Calculated properties

crystal; case; method; remark; E_B(Co 2p3/2) (E_F = 0, calibrated to one experimental line) [eV]
bare Co(0001); "surface Co atom (bonded to 9 Co, and to C and O of the adsorbate; level with the adsorbate-free surface's top heavy atom) beside intact adsorbed CF3COOH, coverage 1.19 per nm²"; RPBE ΔSCF on r2SCAN+rVV10 geometries; "its lab check passed, but had no case like this; its calibration, in a metal, may not carry over; about the mean of a spin-split line"; 778.30